Simulation summary

MnCl₂·2H₂O (C2/m, #12) was studied in r2SCAN+U+rVV10, where its effective electron mass at 19° to the ab-plane normal equals 0.39 m_0, its electron m* (∥ b) equals 0.44 m_0 and its electron effective mass at 19° from the a axis equals 0.49 m_0.